First-principles data

Crystal; Space group; Case; Theory; Result
rhombohedral Co3NiSi4; R3; Cu at the Ni position, 1 in every 4 substituted; DFT (r2SCAN); ΔE_sub 1.49 eV
SiO2; -; (110)-cut slab, around 12 angstroms thick, outermost oxygen swapped out for selenium; DFT (r2SCAN); calculated band gap 0.00 eV
tetragonal In2GaP3(100); I-4m2; t_film = 8.2 Å; PBE+D3(BJ); ionization energy 5.22 eV
AlCu; -; (11-20)-cut slab, thickness t ≈ 8 Å; DFT (LDA); density of states within about 0.2 eV of the Fermi energy 0.368 states/eV per atom
alpha-Ta2C; P-3m1; neutral vacancy on the C sublattice, -1.5% biaxial strain in the (0001) plane, 27-atom supercell; DFT (PBEsol); density of states within about 0.4 eV of the Fermi energy 0.397 states/eV per atom
triclinic Si6Ge3CSn2; P1; -; PET-OMat-S (machine-learned potential); B_0 75 GPa
orthorhombic Cr3AlO4Cl4; Amm2; nanosheet, 1L; DFT (LDA); magnetization M 0.75 μ_B/atom
rhombohedral LaCuO3(11-20); R-3c; t_film = 5.5 Å; DFT (r2SCAN); work function 6.40 eV